Calculated properties

CHFClI system under study
functional: r2SCAN-D4
lattice energy of the crystal (U$_{L}$): 44.9 kJ mol⁻¹
molar volume (V$_{M}$): 63.6 cm³/mol
ρ: 3.06 g cm⁻³

CH$_{2}$BrI system under study
functional: VASP (PBE-MBD)
lattice energy of the crystal (U$_{L}$): 46.5 kJ mol⁻¹